DFT results

At the transition-state theory on ωB97M-V//r2SCAN+rVV10 level, the reaction O-H* + Ru(dmbd)(CO)3 → O-Ru(CO)3(dmbd·H)* (Ru(dmbd)(CO)3 = tricarbonyl(2,3-dimethylbutadiene)ruthenium) on methylated amorphous SiO2 (a model of SiOCH), with 2.8 Si-CH3 and 1.4 OH per nm² (1.45 nm² cell, gas at 10 Pa) (remark: r2SCAN+rVV10 missed its lab check on sticking probabilities; a lower path may exist; one patch of a glass that a learned potential made; the product can fall back, so it assumes a further step that takes 1 s; the slab may have a lower form) shows a log10(r_net / s⁻¹) per site at 150 °C, competing reactions neglected of -8.7, a log10(r_net / s⁻¹) per site at 250 °C, competing reactions neglected of -9.1, a log10(r_net / s⁻¹) per site at 350 °C, competing reactions neglected of -10.1 and a log10(r_net / s⁻¹) per site at 450 °C, competing reactions neglected of -10.8.
At the transition-state theory on r2SCAN+rVV10 level, the reaction [C4H7O]* + Mo(PhEt)2 → [C4H7O]Mo(PhEt)* + PhEt (Mo(PhEt)2 = bis(ethylbenzene)molybdenum) at a full inhibitor layer of butanal (bound by butanal → C4H7O* + ½ H2; 4.0 per nm²) on clean W(110) surface (1.48 nm² surface unit cell, gas-phase pressure of 10 Pa) (remark: not checked against measurements; a structure isn't fully relaxed; from a constrained structure, not a true saddle; the separated products may be too high; with estimated vibrations) shows a log10(r_net / s⁻¹) per site at 150 °C, competing reactions neglected of -16.4, a log10(r_net / s⁻¹) per site at 250 °C, competing reactions neglected of -13.9 and a log10(r_net / s⁻¹) per site at 350 °C, competing reactions neglected of -12.1.
According to transition-state theory on rev-vdW-DF2//r2SCAN+rVV10, the reaction Ru(tmm)(CO)3 → Ru(tmm)(CO)2* + CO* (Ru(tmm)(CO)3 = tricarbonyl(trimethylenemethane)ruthenium) at a full inhibitor layer of pentanenitrile (bound by BuCN → C5H8N* + ½ H2; 2.5 per nm²) on clean Ru(0001) surface (1.57 nm² surface unit cell, gas-phase pressure of 10 Pa) (remark: not checked against measurements; from a constrained structure, not a true saddle; the inhibitors move aside, over an unknown barrier; the product can fall back, so it assumes a further step that takes 1 s; the top may be a constrained point on the way into the layer; with estimated vibrations) has a log10(r_net / s⁻¹) per site at 150 °C, competing reactions neglected of -8.3, a log10(r_net / s⁻¹) per site at 250 °C, competing reactions neglected of -9.2 and a log10(r_net / s⁻¹) per site at 350 °C, competing reactions neglected of -10.0.
According to transition-state theory on optB88-vdW//r2SCAN+rVV10, the reaction O-H* + butanal → O-(butanal·H)* on native oxide of tungsten, modeled as amorphous WO3 with 4.1 OH per nm² (1.46 nm² surface unit cell, gas-phase pressure of 10 Pa) (remark: r2SCAN+rVV10 missed its lab check on sticking probabilities; one patch of a glass that a learned potential made; the product can fall back, so it assumes a further step that takes 1 s) has a log10(r_net / s⁻¹) per site at 150 °C, competing reactions neglected of -7.5, a log10(r_net / s⁻¹) per site at 250 °C, competing reactions neglected of -8.7, a log10(r_net / s⁻¹) per site at 350 °C, competing reactions neglected of -9.7 and a log10(r_net / s⁻¹) per site at 450 °C, competing reactions neglected of -10.4.